Calculated properties

Within r2SCAN, Sb on the Ge site (Sb(Ge)) (site 2 of 13) in Ge13SiC2 [P1] (1/26 substitution) is found to have a substitution energy of 0.4 eV.

Within r²SCAN+rVV10, TaWSi(010) surface [Ima2] (12.0-Å-thick slab) is found to have a workfunction of 4.0 eV.

Within r2SCAN, a neutral As-on-Ga antisite (site 1 of 5) in InGa7P2As6 [Cmm2] (32-atom cell, from the pure elements) is found to have a formation enthalpy of 2.5 eV.

Within HISS, CoPt4Ni4(100) surface [I4/mmm] (7.9-Å-thick slab) is found to have an average DOS within approximately ±0.2 eV of the Fermi level of 0.236 states/eV per atom, a spin polarisation in the vicinity of the Fermi level of -10.14 % and a largest on-site spin moment of 2.517 μB.

Fr2MgSeS [Ima2] was studied in LC-ωPBE (remark: doubtful: it includes the strain energy of another functional's geometry), where its enthalpy of mixing ΔH_mix from the Ibam end members Fr2MgS2 and Fr2MgSe2 equals 3.438 meV per atom.

Co2Cu5(100) surface [C2/m] (4.1-Å-thick slab) was studied in HSE06 (remark: doubtful: the cells may be in different spin or electronic states, so their differences needn't come from the stated change), where its workfunction equals 4.4 eV.

Within PET-OMat-S (machine-learned potential), Ta3TiMo5 [Cm] is found to have a shear sound speed (polycrystalline) of 2.340 km s⁻¹ and an elastic Debye temperature θD of 307.7 K.

Within PBEsol, the (110) surface of CaYAgAl [F-43m] (5.1 Å film) is found to have an average DOS within approximately ±0.2 eV of the Fermi level of 0.852 states/eV per atom.

A (11-20) slab of CuInS2 (copper indium sulfide) [R3m] (3.9-Å-thick slab) was studied in HSE06, where its calculated energy band gap equals 2.5 eV. Measurements on bulk CuInS2 (chalcopyrite, I-42d) find a band gap of 1.5 eV (298 K).

Ti3Cu2Ga(101) surface [P4/mmm] (10.8-Å-thick slab) was studied in LDA (remark: doubtful: it includes the strain energy of another functional's geometry), where its surface energy γ equals 2.3 J/m2.

MgMo2Ni2Rh [I4mm] was studied in MACE-MPA-0 (machine-learned potential), where its shear sound speed (polycrystalline) equals 2.908 km s⁻¹ and its elastic Debye temperature θD equals 401.7 K.

Within HSE06, a neutral S vacancy (site 4 of 4) in Cd4ZnS4Te [Cm] (30-atom cell, from the pure elements) (remark: doubtful: it includes the strain energy of another functional's geometry) is found to have a formation enthalpy of 3.3 eV.

Ga on the Al site (Ga(Al)) in Al2AsSb [I-42d] (1/20 substitution) was studied in r2SCAN, where its a-axis length equals 5.929 angstrom, its cell parameter along the c axis equals 11.81 angstrom, its doped-site bond distance d_avg, averaged over the 4 nearest neighbours equals 2.564 angstrom and its relative variation of the volume per atom equals -0.059 %.

Al8Sb3P5 [C2] was studied in PBEsol, where its formation energy per atom equals -0.3 eV atom⁻¹.

Within MS0, Pb on the Mo site (Pb(Mo)) in wolframite-type magnesium molybdate (1/4 substitution) (remark: doubtful: it includes the strain energy of another functional's geometry) is found to have a substitution energy of 8.2 eV.

KGdTe2(11-20) surface [R-3m] (8.9-Å-thick slab) was studied in HSE06, where its net spin moment equals 1.8 μB/atom.